Calculated properties

Si0.5Ge0.5(100)-p(2×2) (clean, asymmetric-dimer model), surface Si atom (bonded to Si and 2 Ge, and to Cl of the adsorbate; 0.4 Å below the adsorbate-free surface's top heavy atom; one of 2 alike) beside reacted Cl2 (split into 2 × Cl (on Si)), coverage 0.82 × 10¹⁴ cm⁻²; r²SCAN+rVV10 (remark: one random arrangement of the alloy; other products may be lower); interatomic distance between bonded Si atoms: 2.36 angstrom; shortest Si–Ge bond length: 2.41 angstrom; longest Si–Ge bond length: 2.51 angstrom; Si(surface)-Cl(adsorbate) bond distance: 2.09 angstrom